DD-RSH-CAM run on cubic scandium oxide in Ia3̄, Sc-site In, on the 8a site with 6 O neighbours at a mean 2.12 Å (remark: this charge state isn't settled) finished: distance from the In atom to its nearest neighbour, O (charge +2) = 2.04 Å, displacement of the In atom from the lattice site (charge +2) = 0.36 Å, distance from the In atom to its nearest neighbour, O (charge +1) = 2.12 Å, displacement of the In atom from the lattice site (charge +1) = 0.09 Å, distance from the In atom to its nearest neighbour, O (charge 0) = 2.17 Å, displacement of the In atom from the lattice site (charge 0) = 0.00 Å
HSE06 hybrid DFT run on hexagonal germanium dioxide, Ge-site In finished: distance from the In atom to its nearest neighbour, O (charge +3) = 1.96 Å, displacement of the In atom from the lattice site (charge +3) = 2.04 Å, distance from the In atom to its nearest neighbour, O (charge -1) = 2.01 Å, displacement of the In atom from the lattice site (charge -1) = 0.15 Å
HSE06 hybrid DFT run on rutile (titanium dioxide), Ti-site In finished: distance from the In atom to its nearest neighbour, O (charge +1) = 2.01 Å, displacement of the In atom from the lattice site (charge +1) = 0.32 Å, distance from the In atom to its nearest neighbour, O (charge 0) = 2.09 Å, displacement of the In atom from the lattice site (charge 0) = 0.06 Å, distance from the In atom to its nearest neighbour, O (charge -1) = 2.10 Å, displacement of the In atom from the lattice site (charge -1) = 0.01 Å
r2SCAN meta-GGA run on HfSiO4 in I41/amd, In on Si's site (remark: this charge state isn't settled) finished: distance from the In atom to its nearest neighbour, O (charge -1) = 1.93 Å, displacement of the In atom from the lattice site (charge -1) = 0.01 Å, distance from the In atom to its nearest neighbour, O (charge -3) = 2.09 Å, displacement of the In atom from the lattice site (charge -3) = 0.68 Å